trigonal Pr2O2S (space group P-3m1) | MS-B86bl (remark: doubtful: the cell isn't fully relaxed) | D(E) averaged from about 0.2 eV below to about 0.2 eV above E_F: 1.607 states/eV per atom | near-E_F spin polarization: 100 % | highest spin moment of any atom: 1.889 μ_B
orthorhombic PtTe5 (space group Cmmm) | PBEsol+SOC | D(E) averaged from about 0.2 eV below to about 0.2 eV above E_F: 0.358 states/eV per atom
hexagonal TiPt2CoGe2 (space group P-6m2), at a pressure of 9 GPa | BLYP | D(E) averaged from about 0.2 eV below to about 0.2 eV above E_F: 0.899 states/eV per atom | near-E_F spin polarization: -2.99 % | highest spin moment of any atom: 0.301 μ_B
W2Ir3Co3 (space group Pm) | MS2 | D(E) averaged from about 0.2 eV below to about 0.2 eV above E_F: 0.416 states/eV per atom | near-E_F spin polarization: 23.81 % | highest spin moment of any atom: 1.355 μ_B
tetragonal MoAl8 (space group I4/mmm) | DFT-PBEsol | D(E) averaged from about 0.2 eV below to about 0.2 eV above E_F: 0.498 states/eV per atom
hexagonal Mg3PdGa3Sn2 (space group P-62m) | DFT-PBEsol | D(E) averaged from about 0.2 eV below to about 0.2 eV above E_F: 0.342 states/eV per atom
monoclinic W2ReSSe5 (space group Cm), (001) biaxial strain, ε = +1.5% | r2SCAN+D3(BJ) | D(E) averaged from about 0.2 eV below to about 0.2 eV above E_F: 0.482 states/eV per atom | E_strain: 4.718 meV per atom | average of the two in-plane principal stresses (tension taken as positive): 2.572 GPa
Cr2GaC MAX phase, (0001) biaxial strain, ε = -2% | optPBE-vdW | D(E) averaged from about 0.2 eV below to about 0.2 eV above E_F: 0.819 states/eV per atom | E_strain: 8.628 meV per atom | average of the two in-plane principal stresses (tension taken as positive): -6.501 GPa